First-principles data

Task: estimate the r2SCAN+rVV10 result for triclinic C₁₀H₈AgN₂O₁₀V₄ (No. 2).
Answer: silver 4d occupation number per atom 9.7, centroid of the occupied Ag 4d PDOS (E$_{F}$ = 0) -3.02 eV, vanadium 3d occupation number per atom 2.9, centroid of the occupied V 3d PDOS (E$_{F}$ = 0) -5.19 eV, carbon 2p occupation number per atom 2.6 and centroid of the occupied C 2p PDOS (E$_{F}$ = 0) -5.96 eV

Task: estimate the r2SCAN meta-GGA result for Sc$_{3}$Ag$_{4}$Sn$_{4}$ (Immm, No. 71).
Answer: scandium 3d occupation number per atom 1.8, centroid of the occupied Sc 3d PDOS (E$_{F}$ = 0) -1.66 eV, silver 4d occupation number per atom 9.8, centroid of the occupied Ag 4d PDOS (E$_{F}$ = 0) -5.58 eV, tin 5s occupation number per atom 1.5 and centroid of the occupied Sn 5s PDOS (E$_{F}$ = 0) -7.99 eV

Task: estimate the r2SCAN meta-GGA result for Y$_{2}$Cu$_{3}$ZnGa$_{4}$ (P$\bar{4}$m2, No. 115).
Answer: yttrium 4d occupation number per atom 2.1, centroid of the occupied Y 4d PDOS (E$_{F}$ = 0) -2.30 eV, copper 3d occupation number per atom 9.7, centroid of the occupied Cu 3d PDOS (E$_{F}$ = 0) -3.45 eV, zinc 3d occupation number per atom 9.9 and centroid of the occupied Zn 3d PDOS (E$_{F}$ = 0) -7.52 eV

Q: What does r2SCAN meta-GGA give for CaNiGe (P2$_{1}$/c, No. 14)?
A: The nickel 3d occupation number per atom is 9.0, the centroid of the occupied Ni 3d PDOS (E$_{F}$ = 0) is -2.00 eV, the germanium 4s occupation number per atom is 1.6, the centroid of the occupied Ge 4s PDOS (E$_{F}$ = 0) is -8.87 eV, the germanium 4p occupation number per atom is 3.6 and the centroid of the occupied Ge 4p PDOS (E$_{F}$ = 0) is -2.84 eV.

Q: What does r2SCAN meta-GGA give for Zr$_{6}$CrSb$_{2}$ (P$\bar{6}$2m, No. 189)?
A: The zirconium 4d occupation number per atom is 3.1, the centroid of the occupied Zr 4d PDOS (E$_{F}$ = 0) is -1.57 eV, the chromium 3d occupation number per atom is 5.0, the centroid of the occupied Cr 3d PDOS (E$_{F}$ = 0) is -1.89 eV, the antimony 5s occupation number per atom is 1.5 and the centroid of the occupied Sb 5s PDOS (E$_{F}$ = 0) is -10.17 eV.

Task: estimate the r2SCAN meta-GGA result for Zr$_{3}$InN (Pmmm, No. 47).
Answer: nitrogen 2p occupation number per atom 4.0 and centroid of the occupied N 2p PDOS (E$_{F}$ = 0) -5.37 eV

Task: estimate the r2SCAN meta-GGA result for Ta$_{2}$Ru$_{3}$Rh$_{3}$ (Pmmm, No. 47).
Answer: tantalum 5d occupation number per atom 3.8, centroid of the occupied Ta 5d PDOS (E$_{F}$ = 0) -3.02 eV, ruthenium 4d occupation number per atom 7.2, centroid of the occupied Ru 4d PDOS (E$_{F}$ = 0) -2.61 eV, rhodium 4d occupation number per atom 8.2 and centroid of the occupied Rh 4d PDOS (E$_{F}$ = 0) -3.02 eV

Q: What does r2SCAN+rVV10 give for C$_{14}$H$_{10}$O$_{4}$Sn (P$\bar{1}$, No. 2)?
A: The tin 5s occupation number per atom is 1.7, the centroid of the occupied Sn 5s PDOS (E$_{VBM}$ = 0) is -3.70 eV, the tin 5p occupation number per atom is 1.2, the centroid of the occupied Sn 5p PDOS (E$_{VBM}$ = 0) is -3.02 eV, the hydrogen 1s occupation number per atom is 0.7 and the centroid of the occupied H 1s PDOS (E$_{VBM}$ = 0) is -5.82 eV.